Simulation summary

Task: estimate the rev-vdW-DF2 result for subsurface interstitial S under the Al/Co-terminated CoAl(110) surface (1.5 S atoms/nm², most stable site 2.15 to 4.3 Å deep) (remark: magnetic, but relaxed without spin; metastable, as a structure with a displaced host atom lies lower).
Answer: S vibrational frequency (lowest of three modes, frozen lattice) 242 cm⁻¹, S vibrational frequency (second highest of three modes, frozen lattice) 336 cm⁻¹ and highest of the three vibrational frequencies of S (host atoms fixed) 484 cm⁻¹

Q: What does rev-vdW-DF2 give for subsurface S interstitial at the Si-terminated (112) surface of tetragonal WSi₂ (1.2 S atoms/nm², most stable site 2.15 to 4.3 Å deep) (remark: metastable, as a structure with a displaced host atom lies over 1 eV lower)?
A: The S vibrational frequency (lowest of three modes, frozen lattice) is 294 cm⁻¹, the S vibrational frequency (second highest of three modes, frozen lattice) is 377 cm⁻¹ and the highest of the three vibrational frequencies of S (host atoms fixed) is 508 cm⁻¹.